compound, symmetry, case, theory, remark, surface energy γ [J/m^2]
CrSi, P213, "(001)-oriented surface, 6.9-Å-thick slab", DFT-PBE, doubtful, 2.11
CdCrTe2, R3m, "(010)-oriented surface, 6.7-Å-thick slab", MACE-MPA-0 (machine-learned potential), -, 0.25
CuPt-ordered GaAs0.5Sb0.5, R3m, "(11-20)-oriented surface, 8.5-Å-thick slab", DFT (LDA), doubtful: it includes the strain energy of another functional's geometry, 0.66
Sc4InN5, C2/m, "(100) surface, 9.2 Å film", DFT-PBEsol, -, 3.32